Computed values

Q: What does PBEsol ΔSCF on r2SCAN+rVV10 geometries give for a Ru atom (bonded to 10 C, and to Hf of the surface) of intact adsorbed RuCp2 on amorphous HfO2 surface at a coverage of 6.7 F atoms per nm² (adsorbate coverage of 0.84 per nm²) (remark: not checked against measurements; one small patch, and a learned potential made the glass; the surface is metastable, as it has a lower form; less sure for a transition metal in a compound)?
A: The core-level Ru 3d5/2 binding-energy shift (relative to Ru bonded to 10 C in gaseous RuCp2) is 0.45 eV.

Q: What does HSE06 ΔSCF on r2SCAN+rVV10 geometries give for a Ru atom (in HO2Ru; bonded to H and 2 O, and to C of the surface) of reacted RuO4 (split into HORu (with H from the slab, on C) and 3 × O (on Si)) on Si(111), with one CH3 on each top Si atom (coverage 0.87 per nm²) (remark: not checked against measurements; other products may be lower; less sure, as electrons probably drifted into a level that the hole pulls down; less sure for a transition metal in a compound)?
A: The Ru 3d5/2 binding energy shift relative to Ru bonded to 4 O in gas-phase RuO4 is -10.72 eV.